bare RuAl(110), C atom (in CF; bonded to F, and to Ru of the surface) of reacted CF3 (split into CF (on Ru) and 2 × F (on Al and Ru)), coverage 1.00 per nm²; r²SCAN+rVV10 (remark: other products may be lower); length of the C–F bond: 1.27 Å; distance from adsorbate C to the bonded surface Ru atom: 1.73 Å; height h above the top non-H atom of the adsorbate-free slab: 1.9 Å
gaseous (hexafluoroacetylacetonato)(vinyltrimethylsilane)copper (Cu(hfac)(vtms)), C atom (bonded to 3 F and C; one of 2 alike), molecule in vacuo; r²SCAN+rVV10; length of the C–F bond: 1.34 Å; internuclear distance of the carbon-carbon bond: 1.54 Å
gaseous tetrafluoroethylene (C2F4), C atom (bonded to 2 F and C; one of 2 alike), isolated molecule; r²SCAN+rVV10; length of the C–F bond: 1.32 Å; internuclear distance of the carbon-carbon bond: 1.32 Å
AlN(0001) with three NH₂ and one NH₃ per four outermost Al atoms, one on each, C atom (in C4HF5; bonded to 2 F and C) of reacted hexafluorobutadiene (split into C4HF5 (with H from the slab, on N) and F (with no bond to the surface)), surface coverage 1.00 nm⁻²; r²SCAN+rVV10 (remark: the slab has an unscreened polarization field; other products may be lower); length of the C–F bond: 1.32 Å; internuclear distance of the carbon-carbon bond: 1.32 Å; height h above the top non-H atom of the adsorbate-free slab: 3.0 Å
pristine rhodium (111) substrate, C atom (bonded to F and 2 C, and to Rh of the surface; one of 2 alike) of intact adsorbed hexafluorobutadiene, surface coverage 1.01 nm⁻²; r²SCAN+rVV10; length of the C–F bond: 1.38 Å; smallest bond length d(C–C): 1.50 Å; length of the longest carbon–carbon bond: 1.51 Å; distance from adsorbate C to the bonded surface Rh atom: 2.07 Å; height h above the top non-H atom of the adsorbate-free slab: 2.0 Å
(0001) face of ruthenium with 25% of its hcp hollows filled by oxygen in a 2×2 superstructure, C atom (in CF; bonded to F, and to 3 Ru of the surface) of reacted CF2 (split into CF (on Ru) and F (on Ru)), surface coverage 0.99 nm⁻²; r²SCAN+rVV10 (remark: other products may be lower); length of the C–F bond: 1.31 Å; shortest C(adsorbate)–Ru(surface) bond length: 1.98 Å; C-Ru bond length to surface (max): 2.02 Å; height h above the top non-H atom of the adsorbate-free slab: 0.2 Å
clean CoSi₂(111) surface with Si–Co–Si trilayer termination, C atom (bonded to 2 F and C, and to Si of the surface; one of 2 alike) of intact adsorbed hexafluorobutadiene, surface coverage 0.91 nm⁻²; r²SCAN+rVV10 (remark: at best metastable, as a reacted form is lower); length of the C–F bond: 1.37 Å; internuclear distance of the carbon-carbon bond: 1.50 Å; distance from adsorbate C to the bonded surface Si atom: 1.99 Å; height h above the top non-H atom of the adsorbate-free slab: 1.9 Å
pristine tungsten (110) substrate, C atom (in C4F3; bonded to F and C, and to 3 W of the surface) of reacted hexafluorobutadiene (split into 3 × F (on W) and C4F3 (on W)), surface coverage 0.88 nm⁻²; r²SCAN+rVV10 (remark: other products may be lower); length of the C–F bond: 1.36 Å; internuclear distance of the carbon-carbon bond: 1.46 Å; shortest C(adsorbate)–W(surface) bond length: 2.25 Å; C-W bond length to surface (max): 2.31 Å; height h above the top non-H atom of the adsorbate-free slab: 1.5 Å